## initially bare Mo(110), then modified (added S: 4.8 per nm²), recoil ejection of Mo from the surface, kick along the outward normal to the Mo atom, which has 10 Mo-Mo and 1 Mo-S bonds to the surface and lies 1.83 Å below the highest atom, 0.84 nm² cell at 0 K, one trajectory after a recoil of 7.765 eV
r2SCAN molecular dynamics results
height gained by the molybdenum atom after 14.6 fs: 0.56 Å
height gained by the molybdenum atom after 27.32 fs: 1.01 Å
height gained by the molybdenum atom after 44.01 fs: 1.54 Å
height gained by the molybdenum atom after 62.56 fs: 2.07 Å
height gained by the molybdenum atom after 80.07 fs: 2.51 Å
height gained by the molybdenum atom after 104.26 fs: 3.04 Å